DFT results

r2SCAN+rVV10 run on m-ZrO2(111) surface (P21/c phase), with water at a chemical potential of -1.0 eV from a free molecule's energy at 0 K, lowest termination found (remark: this method missed its lab check) finished: surface energy = 1.08 J/m²